According to PBEsol, Hg3RbK2Bi2 (P3m1) has a ΔHf of -0.2 eV/atom.